DFT results

At the SevenNet-l3i5 (machine-learned potential) level, ScCu$_{2}$InO$_{4}$ [C2/m, #12] shows a volume per atom of 13.6 Å^3/atom.
At the DFT (PBEsol) level, PtNiGe$_{2}$ [Pmn2$_{1}$, #31] (biaxially strained by -0.5% in the (001) plane) shows a volume per atom of 14.7 Å^3/atom.